{"formula": "cubic lanthanum hexaboride (LaB6)", "sg": "Pm-3m, No. 221", "case": "neutral C interstitial (C_i), calculated in a cell of 28 atoms", "xc": "GGA-PBE", "density of states within about 0.4 eV of the Fermi level [states/eV per atom]": 0.112}
{"formula": "BaRu2P2", "sg": "I4/mmm", "case": "neutral P vacancy, 25-atom cell", "xc": "GGA-PBEsol", "mean outward shift of the defect site's first shell of neighbours [Å]": 0.007, "largest shift of a host atom [Å]": 0.040}